Crystal	Space group	Method	Result
Li3Pm2YS6	C2/m	DFT-r2SCAN	hole mass (normal to the ab plane) 0.45 m_e; hole mass (along b) 2.3 m_e; hole mass (along a) 2.4 m_e
FeSeCl7	P1	r²SCAN+U+rVV10	mean Bader basin volume (Fe) 11.3 Å³; mean Bader basin volume (Se) 14.8 Å³; mean Bader basin volume (Cl) 30.4 Å³
strontium dioxide	Immm	DFT-r2SCAN	hole mass (along a) 1.2 m_e; hole mass (along b) 1.2 m_e; hole mass (along c) 3.2 m_e
Cs2VSe3	Cmcm	r²SCAN+rVV10	volume 33.5 Å³/atom
BaAg2ScSe4	I222	r²SCAN+rVV10	plasma frequency 2.14 eV; rms Fermi velocity 4.19 ×10⁵ m/s; resistivity times mean free path 47.0 ×10⁻¹⁶ Ω m²; lowest plasma frequency 1.95 eV; highest plasma frequency 2.47 eV; resistivity times mean free path along best axis 34.9 ×10⁻¹⁶ Ω m²
Sr3Au2Ga4	C2/m	DFT-r2SCAN	permittivity at 633 nm (ε1) -10; permittivity at 633 nm (ε2) 13
Lu2RuRh	Fm-3m	DFT-r2SCAN	unscreened plasma energy of free electrons 6.26 eV; lowest plasmon 11.58 eV; plasmonic quality −ε1/ε2 at 633 nm 0.54; sunlight absorbed by an opaque piece 40 %; daylight through a 10 nm film 45 %; mean interband ε2 from 800 to 2500 nm 23
ScRhSb2	P-3m1	DFT-r2SCAN	states at Fermi level with spin-orbit coupling 0.40 per eV per atom
ScFeGa	Amm2	DFT-r2SCAN	magnetisation 0.42 T; spin polarisation at Fermi level -23 %
Sr2Au3Al4Si	P-4m2	DFT-r2SCAN	electrons per atom (filled shells, Au 5d) 9.6; band centre from the Fermi level (filled shells, Au 5d) -5.45 eV; electrons per atom (filled shells, Al 3p) 2.5; band centre from the Fermi level (filled shells, Al 3p) -3.12 eV; electrons per atom (filled shells, Si 3p) 3.1; band centre from the Fermi level (filled shells, Si 3p) -3.40 eV
Ti3NbIn2	P4/mmm	DFT-r2SCAN	resistivity times mean free path along worst axis 107 ×10⁻¹⁶ Ω m²
HfZrCuZn	P4mm	DFT-r2SCAN	sizes of spin moments (with spin-orbit coupling, Hf) 0.17 μB; sizes of spin moments (with spin-orbit coupling, Zr) 0.29 μB; net spin moment (with spin-orbit coupling) 0.89 μB per formula unit
Co2VGe	Fm-3m	DFT-r2SCAN	absorption of a small sphere in water (400 to 700 nm) 4.8 μm²/μm³; absorption of a small sphere in water (700 to 1350 nm) 3.1 μm²/μm³
distrontium diborate	P-1	DFT-r2SCAN	elastic constant (C45) -10.7 GPa; elastic constant (C46) 11.2 GPa; elastic constant (C56) -4.2 GPa
Ni12Pt3Al	P4/mmm	DFT-r2SCAN	states at the Fermi level per eV per atom of its element (Ni 3d) 1.25; states at the Fermi level per eV per atom of its element (Pt 5d) 0.54; states at the Fermi level per eV per atom of its element (Al 3p) 0.24
Mg6PdZn	I4/mmm	DFT-r2SCAN	calculated band gap 0.00 eV
Sc4InSnN2	P-6m2	DFT-r2SCAN	states at Fermi level with spin-orbit coupling 0.45 per eV per atom
LaHgTc2O8	P-3m1	r²SCAN+rVV10	volume 21.0 Å³/atom
LiMnAs	P4/nmm	DFT-r2SCAN	bulk over shear modulus 1.33; longitudinal sound speed 4.80 km/s; transverse sound speed 2.94 km/s; mean sound speed 3.25 km/s; Debye temperature 368 K; minimum lattice thermal conductivity 0.86 W/(m K)
Cs2WBr2Cl4	I4/mmm	DFT-HSE06	calculated band gap 1.40 eV
LaRuAl5	P4/mmm	DFT-r2SCAN	interband ε2 (3 eV) 15; interband ε2 (5 eV) 7.8
Sr12Co10O27	P1	r²SCAN+U	mean Bader basin volume (Sr) 16.6 Å³; mean Bader basin volume (Co) 8.9 Å³; mean Bader basin volume (O) 13.5 Å³
Ba2LaPtO6	Fm-3m	DFT-r2SCAN	shear modulus 48.9 GPa; Young's modulus 131 GPa; Poisson ratio 0.34; density 7.39 g/cm³; hydrostatic bulk modulus 135 GPa; universal anisotropy index 1.8
NaMnAsO4	Pnma	DFT-HSE06	calculated band gap 3.61 eV